DFT results

[PBE] GaAlAs2 (#1), Mg-on-Al substitution (site 1 of 3), 1 in 6: a = 4.076 angstrom, b = 7.028 angstrom, length of lattice vector c = 10.84 angstrom, average distance from the dopant site to its 4 nearest neighbors = 2.570 angstrom, volume change per atom = 1.255 %
[LDA] Ti3NbN4 (#166): enthalpy of formation = -2.0 eV/atom
[PBE] Mg3CdO4 (#221): crystallographic density D_x = 4.725 g/cm^3, mean NN distance = 2.221 angstrom, a = 4.442 angstrom, average bond length from Cd to its 6 closest atoms = 2.221 angstrom, average bond length from Mg to its 6 closest atoms = 2.221 angstrom
[revPBE] PtIrSi2 (Pmn21), (100) surface, 3.5 Å film: workfunction = 4.6 eV
[PW91] YCu(110) slab (#221), 7.3 Å film: electronic density of states near the Fermi level (within about 0.2 eV) = 0.841 states/eV per atom
[r²SCAN] alpha-diniobium carbide(100) slab (#62), 10.9 Å film: mean NN distance = 2.146 angstrom, height difference between the highest and lowest nuclei in the film = 9.544 angstrom, shortest nearest-neighbor distance = 2.089 angstrom
[PBE] Fe3Co(010) slab (#65), 4.0 Å film: γ_surf = 2.3 J m-2
[PBEsol] HfZrN2 (#141), neutral Zr antisite on the Hf site, 32-atom cell: electronic density of states near the Fermi level (within about 0.4 eV) = 0.312 states/eV per atom
[LDA] MgC2 (magnesium acetylide) (#139), (001) facet, 8.4 Å film: ionization potential = 7.0 eV
[PBEsol] rock-salt manganese(II) oxide (remark: not the ground state): a = 4.342 angstrom, crystallographic density D_x = 5.756 g/cm^3, mean NN distance = 2.171 angstrom, shortest nearest-neighbor distance = 2.171 angstrom [measured: a = 4.45 Å, density = 5.4 g/cm³ (manganosite)]
[SevenNet-0 (machine-learned potential)] In5GaAlN7 (Cm), C substituting for N (site 2 of 7), 1 in 21: ΔE_sub = 2.5 eV
[PBE] MgZnO2(11-20) slab (#156), 4.9 Å film: CBM depth below vacuum = 3.2 eV